## amorphous SiO2 with 4.1 F per nm², ligand transfer F* + AlH(CH3)2 → H* + AlF(CH3)2, which hands H to a top Si atom (originally bonded to 3 O and 1 F), 1.45 nm² cell
r2SCAN+rVV10 results
remark: one patch of a glass that a learned potential made; the surface is metastable, as it has a lower form
bond length of the newly formed H–Si bond in the product state: 1.46 angstrom

## otherwise clean silicon (001)-2×1 surface with one germanium atom just beneath the site, reaction GeH3* → GeH2* + H* (decomposition of an adsorbed fragment; the group's H moves to a surface Si atom that is two bonds from its site) at the two atoms of one dimer (Si-GeH3 and Si-H), 2.36 nm² cell
r2SCAN+rVV10 results
d(H-Si) of the new bond, product: 1.49 angstrom